Calculated properties

| crystal | symmetry | case | theory | result |
|---|---|---|---|---|
| AgCoS2 (silver cobalt sulfide) | R-3m, no. 166 | start: r²SCAN | GW (G0W0@r2SCAN) | theoretical band-gap energy 1.1 eV |
| Sc3Pt4Al intermetallic | P63/mmc, no. 194 | - | PBE | ΔEf -0.9 eV per atom |
| LaCuZn4Si2 (lanthanum copper zinc silicide) | P4/mmm, no. 123 | - | r²SCAN | atomic volume 17 Å3/atom |
| Ce2Mn2Zn15 intermetallic | R-3m, no. 166 | - | r²SCAN | atomic volume 16 Å3/atom |
| Na3LaI3Br3 | R3, no. 146 | - | r2SCAN+rVV10 | volumetric mass density 3.92 g/cm³; cohesive energy 3.39 eV per atom |
| BaCaGe | Pnma | - | PBE | ΔEf -0.6 eV per atom |
| SnF2 (tin fluoride) | P41212, no. 92 | - | HSE06 | theoretical band-gap energy 4.2 eV |
| LuZrCo2Si6 | Amm2 | - | a learned potential, Reuss's bound at 300 K, on a structure that the potential relaxed and DFT didn't | Reuss bulk modulus at 300 K from a machine-learning interatomic potential 138.2 GPa |
| Yb3SnN | Pm-3m | - | r²SCAN | magnetization M 0.0 μB per atom |
| CsCo2ClF5 | Ima2, no. 46 | - | r²SCAN | volumetric mass density 4.11 g/cm³; ΔE vs. competing phases 27 meV/atom; cohesive energy 4.02 eV per atom; D(EF) 0.57 per eV per atom |
| Fe12CuN4 (iron copper nitride) | Im-3, no. 204 | - | r²SCAN | ΔEf 0.0 eV per atom |
| Li4FeCr3O8 (lithium iron chromium oxide) | P-4m2, no. 115 | - | r2SCAN+U | theoretical Eg^dir 2.34 eV |
| Mn4FeCoAl2 intermetallic | P-4m2, no. 115 | - | r2SCAN+rVV10 | maximum magnetic moment on an individual atom 3.51 μ_B; magnetization 0.21 T; spin polarization ratio at the Fermi energy (absolute value) 34 %; energy advantage of parallel spin alignment over the best alternative arrangement -193.6 meV per magnetic atom |
| LiAl3Cr2O8 | Imm2 | - | r2SCAN+U | atomic volume 9 Å3/atom |
| Cu2ZnTiS4 (copper zinc titanium sulfide) | P222, no. 16 | - | r²SCAN | volumetric mass density 3.78 g/cm³; cohesive energy 4.02 eV per atom |
| ZrB (zirconium boride) | Cmcm, no. 63 | - | r²SCAN | atomic volume 14 Å3/atom |